Calculated properties

Q: What does BEEF-vdW give for ordered Ge₀.₇₅Si₀.₂₅ (R3̄, rhombohedral)?
A: The density of electronic states g(E) within roughly 0.4 eV on either side of the Fermi level is 0.179 states/eV per atom.

Task: estimate the DFT (LDA) result for manganese on the chromium site in ScCrO₄ (I4₁/amd, tetragonal) (1 in every 6 substituted).
Answer: density of electronic states g(E) within roughly 0.4 eV on either side of the Fermi level 0.409 states/eV per atom, spin polarisation in the vicinity of the Fermi level 74.07 %, net spin magnetic moment per cell 6.604 μ_B and largest local spin magnetic moment μ_spin 1.626 μ_B

Task: estimate the DFT (LDA) result for a (010)-oriented Ca₂PF surface (Pmmn, orthorhombic) (thickness t = 8.5 Å).
Answer: calculated band gap Eg 0.66 eV

Q: What does DFT (r2SCAN) give for BaMgCu (P4/nmm, tetragonal)?
A: The average volume per atom is 30.4 Å3/atom.

Q: What does DFT (PBEsol) give for the (010) surface of CrCo5 (Cm) (7.4 Å film) (remark: doubtful)?
A: The density of electronic states g(E) within roughly 0.2 eV on either side of the Fermi level is 1.330 states/eV per atom.

Q: What does DFT (LDA) give for ordered Mo₀.₅W₀.₅Pt₂ (Pmmn, orthorhombic)?
A: The density of electronic states g(E) within roughly 0.4 eV on either side of the Fermi level is 0.562 states/eV per atom.

Task: estimate the SOGGA result for the (11-20) surface of Ru2PtNi (R3m) (5.3 Å film).
Answer: work function φ 4.78 eV

Task: estimate the AM05 result for a (101)-oriented CaRuAsF surface (P4/nmm, tetragonal) (thickness t = 10.8 Å).
Answer: work function φ 3.83 eV

Q: What does DFT (r2SCAN) give for a neutral tin vacancy in La₆SnSb (P4/mmm, tetragonal) (32-atom simulation cell)?
A: The density of electronic states g(E) within roughly 0.4 eV on either side of the Fermi level is 1.196 states/eV per atom.

Q: What does HSE12s give for a (100) surface slab of MgRh₂Zn₂ (~14 Å thick, indexed on the ordered crystal's axes)?
A: The density of electronic states g(E) within roughly 0.2 eV on either side of the Fermi level is 0.288 states/eV per atom.

Task: estimate the HSE12s result for a (101̄0)-oriented Y₂Co₃Ge surface (P6₃/mmc, hexagonal) (thickness t = 4.5 Å) (remark: doubtful).
Answer: work function φ 2.69 eV

Q: What does EAM (force field) give for a (110)-oriented Fe₂Pt₃Ni surface (P4/mmm, tetragonal) (thickness t = 7.6 Å)?
A: The surface energy per unit area is 2.61 J/m^2.

Task: estimate the BEEF-vdW result for a (100)-oriented VRh surface (Cmmm, orthorhombic) (thickness t = 8.6 Å).
Answer: density of electronic states g(E) within roughly 0.2 eV on either side of the Fermi level 1.211 states/eV per atom

Task: estimate the DFT (PBEsol) result for In substituting for Bi in Sr4GaBi (C2/c) (1 in 4).
Answer: substitution energy E_sub 1.26 eV

Task: estimate the DFT (PBEsol) result for ordered Sr₀.₃₇₅Ca₀.₆₂₅ (Cmmm, orthorhombic).
Answer: compression modulus 15 GPa

Q: What does DFT (PBEsol) give for a neutral lithium vacancy in ordered Cs₁.₅Li₁.₅As (R3̄m, rhombohedral) (supercell size: 32 atoms, reference: pure elements)?
A: The E_f is 1.75 eV.

Q: What does HLE17 give for Cl substituting for S in Na3VO3S (R3c) (1 in 4)?
A: The calculated maximum gap around the Fermi energy is 2.583 eV and the calculated HOMO-LUMO energy gap ΔEHL is 0.000 eV.

Q: What does DFT (r2SCAN) give for Nb₂TiC₃ (C2/m, monoclinic)?
A: The E_f is -0.84 eV/atom.

Q: What does DFT (PBEsol) give for Y substituting for V in alpha-V2O5 (Pmmn) (1 in 8)?
A: The net spin magnetic moment per cell is 2 μ_B and the largest local spin magnetic moment μ_spin is 1.209 μ_B.

Task: estimate the MACE-MPA-0 (machine-learned potential) result for a (110)-oriented TiPdCuIn surface (F4̄3m, cubic) (thickness t = 11.1 Å).
Answer: surface energy per unit area 1.23 J/m^2

Q: What does rev-vdW-DF2 give for SrCu₃ (R3̄m, rhombohedral)?
A: The density of electronic states g(E) within roughly 0.2 eV on either side of the Fermi level is 0.396 states/eV per atom and the average Fermi velocity is 6.471 10⁵ m/s.

Q: What does DFT (PBEsol) give for a (110)-oriented Li₂UBr₆ surface (C2/m, monoclinic) (thickness t = 11.3 Å)?
A: The surface energy per unit area is 0.03 J/m^2.

Q: What does hybrid DFT (HSE06) give for a (112̄0)-oriented InGaAsSb surface (P3m1, trigonal) (thickness t = 6.5 Å)?
A: The electron affinity (EA) is 4.17 eV.

Task: estimate the DFT (PBEsol) result for a (101) surface slab of PtIn₂ (~11 Å thick) (remark: doubtful).
Answer: density of electronic states g(E) within roughly 0.2 eV on either side of the Fermi level 0.456 states/eV per atom

Task: estimate the DFT (r2SCAN) result for a (010)-oriented Ti₃InN surface (C2/m, monoclinic) (thickness t = 8.3 Å).
Answer: work function φ 3.81 eV

Q: What does DFT (r2SCAN) give for a neutral nitrogen vacancy (next to 4 Ga) in InGa₂N₂As (P3m1, trigonal) (supercell size: 48 atoms, reference: pure elements) (remark: doubtful)?
A: The E_f is 1.40 eV.

Q: What does hybrid DFT (HSE06) give for chlorine on the oxygen site (site 1 of 2) in Mg₂ScNbO₆ (R3, rhombohedral) (1 in every 24 substituted)?
A: The substitution energy E_sub is 4.36 eV.

Task: estimate the rev-vdW-DF2 result for the (100) surface of SrAs (Immm) (13.7 Å film) (remark: doubtful: it includes the strain energy of another functional's geometry).
Answer: surface energy per unit area 0.77 J/m^2

Q: What does r²SCAN+D3(BJ) give for a neutral Hf interstitial in Hf3TaSe8 (P-3m1) (36-atom cell)?
A: The density of electronic states g(E) within roughly 0.4 eV on either side of the Fermi level is 0.254 states/eV per atom.

Q: What does SevenNet-l3i5 (machine-learned potential) give for a (112̄0)-oriented SrTiSn₃ surface (P6₃/mmc, hexagonal) (thickness t = 3.5 Å)?
A: The surface energy per unit area is 0.79 J/m^2.

Q: What does DFT (r2SCAN) give for Co₂PtNi₃ (Amm2, orthorhombic)?
A: The density of electronic states g(E) within roughly 0.2 eV on either side of the Fermi level is 1.059 states/eV per atom, the spin polarisation in the vicinity of the Fermi level is -71.81 %, the Hill-averaged shear modulus GH is 85.23 GPa, the E_VRH is 227.1 GPa, the largest local spin magnetic moment μ_spin is 2.058 μ_B and the isotropic Poisson ratio (VRH) is 0.332.

Task: estimate the DFT (PBEsol) result for a (110)-oriented InSn₂Se₄ surface (I4̄2d, tetragonal) (thickness t = 7.0 Å).
Answer: surface energy per unit area 0.33 J/m^2